1. O6 Sn2 Ti1 Zr1 in Pmm2: optB88-vdW (remark: doubtful) hole effective mass (harmonic mean over directions) 0.557 m₀
2. tetragonal LiYO₂ in I4₁/amd: HSE06@PBE calculated band-gap energy 6.04 eV